First-principles data

At the PET-MAD, on structures that it relaxed and DFT didn't level, DyNi2P2 (103) in I4/mmm, tetragonal (remark: on (103), nearest to Ni) shows a dissociative adsorption energy of CH$_4$ with fragments on neighboring sites, relaxed and evaluated with a machine-learned potential of 0.79 eV.
At the PET-MAD, on structures that it relaxed and DFT didn't level, a GaCr$_4$S$_8$(1 0 0) slab in F$\bar{4}$3m, #216 (remark: on (100), nearest to S) shows a dissociative adsorption energy of CH$_4$ with fragments on neighboring sites, relaxed and evaluated with a machine-learned potential of 1.30 eV.
At the PET-MAD, on structures that it relaxed and DFT didn't level, a Pd$_4$Cu$_3$Si(1 1 4) slab in I4/mmm, #139 (remark: on (114), C next to Pd, H to Cu and Pd) shows a dissociative adsorption energy of CH$_4$ with fragments on neighboring sites, relaxed and evaluated with a machine-learned potential of 0.38 eV.